Simulation summary

Compound; Symmetry; Functional; ΔH_f [eV per atom]
NaAlTe2; I4/mcm; B3LYP; -0.90
La3SnTe2; C2/c; r²SCAN; -1.60
TbNiIn2; Cmcm; r2SCAN+rVV10; -0.56
Cu2ZnSiTeS3; Pmn21; r²SCAN; -0.51
Ti3Zn2Al2; Cmmm; r²SCAN; -0.36
Pd13Ge2; C2/m; r²SCAN; -0.20
TiSi2O6; P42/mnm; r²SCAN; -2.95
fergusonite LaNbO4; C2/c; r²SCAN; -3.42
NaZr3Te6; P-31m; r²SCAN; -1.11
YCuAs2; P4/nmm; r²SCAN; -0.93
Ge2Te3; P-31m; r²SCAN; -0.03
CaMoN3; C2/m; r²SCAN; -0.76
MgZnTeSe; R3m; HSE06; -0.99
La2Ni3; Cmce; r²SCAN; -0.27
Li2ZnSiS4; Pc; r²SCAN; -1.18
ScNi2In2; P-3m1; r2SCAN+rVV10; -0.41
TaVB3; Cmcm; r²SCAN; -0.77
ScTi2W; Fm-3m; PBEsol; 0.13
BaMn2Ge2; I4/mmm; r²SCAN; -0.49
D019 WIr3; P63/mmc; r²SCAN; -0.37
D019 MoIr3; -; r²SCAN; -0.36
perovskite CaSnO3; -; r²SCAN; -2.50
AgHg2BSe4; I-4; r2SCANh; -0.21
Ag25Bi3O18; P-3; r2SCAN+rVV10; -0.37